Computed values

A surface Mo atom (bonded to 10 Mo, and to O of the adsorbate; 0.1 Å above the adsorbate-free surface's top heavy atom; one of 6 alike) beside intact adsorbed RuO4 on uncovered (110) face of molybdenum (adsorbed at an areal density of 0.89/nm²) was studied in RPBE ΔSCF on r²SCAN+rVV10 geometries (remark: its lab check passed, but had no case like this; partly dissociated, with a bond stretched by over 18%; at best metastable, as a reacted form is lower), where its Mo 3d5/2 core-level binding energy relative to EF (calibrated against one experimental peak) equals 227.86 eV and its Mo 3d5/2 core-level shift with respect to the substrate line equals -0.04 eV. Within transition-state theory on r²SCAN+rVV10, the reaction Hf(NEtMe)4 → C12H31HfN4* + H* (by C-H scission; Hf(NEtMe)4 = tetrakis(ethylmethylamido)hafnium) at a full inhibitor layer of 3-hexyne (bound by hexyne → C6H9* + ½ H2; 3.2 per nm²), less one molecule per cell, on clean (0001) facet of Ru (1.57 nm² slab cell, gas phase at 10 Pa) (remark: not checked against measurements; a product has no bond to the surface, and might desorb; an unconfirmed saddle; assumes that the H is carried off; with estimated vibrations) is found to have a base-10 logarithm of the per-site net rate in s⁻¹ at 150 °C, assuming no competing reactions of -7.8, a base-10 logarithm of the per-site net rate in s⁻¹ at 250 °C, assuming no competing reactions of -7.7 and a base-10 logarithm of the per-site net rate in s⁻¹ at 350 °C, assuming no competing reactions of -7.5. the HF/anatase TiO₂(101) adsorption system with a bare substrate (adsorbed as the whole molecule, 0.86 per square nanometre) was studied in r²SCAN+rVV10, where its net Bader charge of the adsorbate equals -0.02 e and its vacuum energy level shift on adsorption equals 0.05 eV. Within r²SCAN molecular dynamics, one impact of a neutral 6.8 eV Xe atom on Pt(111) without adsorbates (projectile launched 30° from the normal, aimed to miss one top-layer platinum atom by 1.73 Å and another by 1.21 Å, 0 K substrate, depths taken from the highest host atom, negative above it) (remark: one trajectory, not a mean) is found to have an E_kin of the slab at 383.4 fs of 2.28 eV. Within r²SCAN with HSE06 band edges, copper in an interstitial position (Cuᵢ) in disilicon dinitride oxide (Cmc2₁) (best-case growth conditions for incorporation, μ_Cu = 0 eV with the elemental standard state as zero) (remark: a lower state may be missing; not checked against measurements) is found to have an E_f(q = +1, EF = E_VBM) of -0.65 eV, an E_f(q = 0, EF = E_VBM) of 4.28 eV, an E_f(q = -1, EF = E_VBM) of 8.71 eV and a formation energy for EF in the middle of the band gap of 2.66 eV. polar orthorhombic (Pca21) HfO2 with W on 6.25% of the cation sites and compensating vacancies on 3.12% of the cation sites (stress-free, one quasi-random Hf29W2O64 cell, single domain, axis 1 the long one and 3 along the polarization as counted from fluorite) was studied in r²SCAN+rVV10 (remark: not checked against measurements), where its piezoelectric charge coefficient (d33) equals -2.6 pm/V, its piezoelectric charge coefficient (d31) equals -5.1 pm/V, its piezoelectric charge coefficient (d32) equals -1.8 pm/V, its piezoelectric charge coefficient (d15) equals -3.6 pm/V, its piezoelectric charge coefficient (d24) equals 5.6 pm/V and its d33,f of a substrate-clamped film along the c axis equals -4.58 pm/V. Within PBEsol on r²SCAN geometries, zinc substituting for aluminum (ZnAl) in ruthenium aluminide (Pm-3m) (Δμi ≤ 0 and vacancy E_f ≥ 0 as the only bounds on the rich limits, no limits from other compounds) (remark: not checked against measurements) is found to have a defect formation energy of dissolved Zn, Ru-rich chemical potentials, bulk Zn reference of 0.38 eV and a defect formation energy of dissolved Zn, Al-rich chemical potentials, bulk Zn reference of 1.63 eV. Gold in an interstitial position (Auᵢ) in wurtzite zinc oxide was studied in DD-RSH-CAM (remark: a lower state may be missing; a further charge may be stable; this method missed its lab check), where its highest thermodynamically stable charge state equals 3 e and its minimum stable charge q_min equals 0.00 e. the gas-phase reaction GaCl3(OH2) → GaCl3 + H2O was studied in ωB97M-V//PBE0-D3(BJ) (remark: this method missed its lab check), where its bond dissociation enthalpy at 298 K equals 79.0 kJ mol⁻¹, its Gibbs free energy of reaction at 298 K and 1 bar equals 42 kJ mol⁻¹, its Gibbs free energy of reaction at 500 K and 1 bar equals 16 kJ mol⁻¹ and its Gibbs free energy of reaction at 700 K and 1 bar equals -8 kJ mol⁻¹. Within r²SCAN, S substituting for Co at the coincidence interface of Si-terminated CoSi2(111) with β-Si3N4(0001) (solute replacing the most compressed Co atom, one per 0.49 nm², 4:1 surface-cell coincidence, 0° rotation, strain on Si₃N₄ -1.2% and -1.2%) (remark: not checked against measurements; an idealized interface, with no sites tried inside the Si3N4) is found to have an impurity segregation energy with respect to a substitutional lattice site in bulk CoSi₂ (negative if bound) of 0.01 eV. an unsupported (001) nanosheet comprising 6 cationic layers of orthorhombic Pca21-Hf₀.₅Zr₀.₅O₂ (polar axis c, Hf and Zr in alternate planes, 1×2 cell, with 2 × (OH⁻ added on the positive face and H⁺ added on the negative face), doped with 2 Gd for Hf and 1 O vacancy per 53 Å² cell, dopants in the outermost cation layer at the polarization's positive face) was studied in r²SCAN on r²SCAN+rVV10 geometries (remark: the same calculation in r2SCAN+rVV10 missed its lab check; includes a lasting rearrangement of the host; the doped film is only metastable with the dopants in the middle), where its E_seg vs. mid-film position (negative = favourable) equals -0.478 eV per Gd. Within r²SCAN with HSE06 band edges, boron substituting for hafnium (BHf) in ordered Hf₀.₅Zr₀.₅O₂ (Cmmm) (atoms exchanged with reservoirs of the pure elements) (remark: not checked against measurements) is found to have a formation energy for EF in the middle of the band gap of 6.31 eV and a lowest-formation-energy charge state at midgap of -1 e. gaseous Ru(OAc)2 (name: bis(acetato)ruthenium) was studied in ωB97M-V//ωB97X-D3(BJ) (remark: not checked against measurements), where its first vertical ionization energy equals 8.23 eV, its adiabatic ionization energy (AIE) equals 7.98 eV, its vertical first electron affinity equals 0.98 eV, its adiabatic electron affinity Eea equals 1.15 eV and its vertical detachment energy of the anion equals 1.24 eV. the H₂* + Cl* → HCl* + H* step on the Si-terminated (112) facet of tetragonal WSi₂ was studied in harmonic transition-state theory on RPBE//rev-vdW-DF2, where its log₁₀(k1/s⁻¹), forward step, per site with θ = 1 for each adsorbed reactant, T = 200 °C equals -4.0, its log₁₀(k1/s⁻¹), forward step, per site with θ = 1 for each adsorbed reactant, T = 300 °C equals -1.7, its log₁₀(k1/s⁻¹), forward step, per site with θ = 1 for each adsorbed reactant, T = 400 °C equals -0.1 and its base-10 logarithm of the per-site reverse rate constant in s⁻¹ at 300 °C and unit coverages equals 7.4. Within r²SCAN, Zr₂Ga (I4/mcm) (relaxed using the r2SCAN functional) is found to have a ballistic conductance per unit area across the (001) plane of 0.670 ×10¹⁵ S/m², a ballistic conductance per unit area across the (100) plane of 0.524 ×10¹⁵ S/m², a ballistic conductance per unit area across the (110) plane of 0.516 ×10¹⁵ S/m², a ballistic conductance per unit area across the (101) plane of 0.681 ×10¹⁵ S/m² and a ballistic conductance per unit area across the (111) plane of 0.648 ×10¹⁵ S/m². Within r²SCAN, a-InGaZnO₄:F_i (fluoride site at q = -1, bond lengths F–Zn 2.11 Å, F–In 2.25 and 2.26 Å, Fermi level at the CBM, relative to ½F₂) (remark: a learned potential made the glass; not checked against measurements; one site in one model) is found to have an E_form, charge state -1 of -3.03 eV. A C atom (in C5H7O; bonded to O and 2 C) of reacted acetylacetone (enol) (split into C5H7O (on Si) and OH (on Si)) on bare Si(100) p(2×2) surface with tilted dimers (adsorbed at an areal density of 0.85/nm²) was studied in r²SCAN ΔSCF on r²SCAN+rVV10 geometries (remark: not checked against measurements; other products may be lower), where its initial-state part of the C 1s shift (relative to C bonded to O and 2 C in gaseous Hacac, 1.25, 1.43 and 1.50 Å from its heavy neighbours) equals 2.25 eV. The reaction HfCl4 → HfCl2* + Cl* + Cl* (in which further bonds part too) on clean (110) facet of Ta (surface cell area 1.23 nm²) was studied in r²SCAN+rVV10, where its dTS(Hf–Cl) of the bond cleaved in the reaction equals 3.87 Å, its TS imaginary frequency (lower bound) equals 46 cm⁻¹ and its zero-point correction to the activation energy measured from the separated reactants equals 0.01 eV. Within r²SCAN-D4//ωB97X-D3(BJ), e + WF₃Cl₂ → Cl + WF₃Cl+ + 2e (dissociative ionization, gas phase) (remark: not checked against measurements) is found to have an Eth (thermochemical, 0 K) of 11.92 eV. the aqueous cleavage of the Si-O bond of SiF3-OPO(OH)2 (a cluster model of phosphosilicate glass) by water (helped by H3PO4) (3 additional explicit water molecules, 1 M etchant, associative mechanism) was studied in ωB97M-V/SMD//B3LYP-D4 (remark: this method missed its lab check), where its ΔG‡ component at 25 °C from the electronic energy in vacuum equals 28.8 kJ mol⁻¹, its continuum solvation component of the Gibbs free energy barrier at 25 °C equals -8.3 kJ mol⁻¹, its vibrational zero-point term in the activation Gibbs energy at T = 25 °C equals 1.8 kJ mol⁻¹, its thermal enthalpy contribution to the Gibbs free energy of activation at 25 °C equals -2.1 kJ mol⁻¹ and its entropy correction (-TΔS) to the Gibbs activation energy at 25 °C equals 4.2 kJ mol⁻¹. Within r²SCAN-D4//ωB97X-D3(BJ), gas-phase SiH(OH)⁺ production via e⁻ + SiH(OH)₂ → SiH(OH)⁺ + OH + 2e⁻ (remark: not checked against measurements) is found to have an Eth (thermochemical, 0 K) of 12.63 eV. A C atom (in C2H6Al; bonded to 3 H and Al; one of 2 alike) of the adsorbed product of the step O-SiMe3* + Al2Me6 → O-Al2Me5* + SiMe4 (earlier: SiMe3(NMe2) binds at O-H and loses NMe2 as HNMe2) on OH-terminated α-cristobalite SiO₂(101) bearing 4.9 single Si–OH groups per square nanometer (adsorbed at an areal density of 0.61/nm²) was studied in HSE06 ΔSCF on r²SCAN+rVV10 geometries (remark: its lab check passed, but had no case like this; the product may have lower forms), where its C 1s XPS peak position on a binding-energy scale zeroed at the adsorbate-free surface's vacuum level and calibrated with one measured line equals 288.98 eV. substitutional N on the O site in amorphous Ga-Zn-O (Ga:Zn = 1:5) (average over sites) was studied in HSE06 (relaxed in HSE06) (remark: a learned potential made the glass; not checked against measurements, and a related check on crystals missed; the RPA puts such levels lower in energy), where its (+/-) CTL below the CBM equals 1.10 eV. N on O's site in amorphous In2O3 (at an O site originally bonded to In at 2.09 Å, In at 2.14 Å, In at 2.21 Å, In at 2.27 Å) was studied in DD-PBE0 (remark: a learned potential made the glass; not checked against measurements, and a related check on crystals missed; a single hole may be bound too weakly; one site in one model), where its U_eff equals -0.79 eV.